GGA-PBEsol predicts that Si incorporated on the O sublattice (Si_O) (site 1 of 2) in BaNi4O8 in R-3m (1 of 16 replaced) (remark: doubtful: a label or description may not fit the structure that was computed) has a ΔE_sub of -2.26 eV.

optPBE-vdW predicts that Pd incorporated on the Zn sublattice (Pd_Zn) in pyrite-type zinc dioxide (1 of 16 replaced) has a ΔE_sub of 2.82 eV.

PET-OMat-S+D3(BJ) (machine-learned potential) gives Sn incorporated on the Pb sublattice (Sn_Pb) in pyrite-type plumbic oxide in Pa-3 (1 of 16 replaced) a ΔE_sub of -2.31 eV.

PET-OMAD-S (machine-learned potential) predicts that W incorporated on the Ca sublattice (W_Ca) in CaY2Al9 in R-3m (1 of 4 replaced) has a ΔE_sub of 2.57 eV.

r²SCAN predicts that In incorporated on the Ni sublattice (In_Ni) in NiTl2OsO6 in Fm-3m (1 of 4 replaced) (remark: not the ground state; doubtful) has a ΔE_sub of -1.68 eV.

HSE gives C substituting for N (site 2 of 3) in In6N3PAs2 in Cm (1 in 9) (remark: doubtful) a ΔE_sub of 1.88 eV.

rVV10 predicts that Sb substituting for S (site 3 of 3) in W3MoS3Te5 in P1 (1 in 6) has a ΔE_sub of 2.08 eV.

PET-OMat-S (machine-learned potential) predicts that Li incorporated on the Ag sublattice (Li_Ag) in Mg4RhAg in P4/mmm (1 of 4 replaced) has a ΔE_sub of 0.27 eV.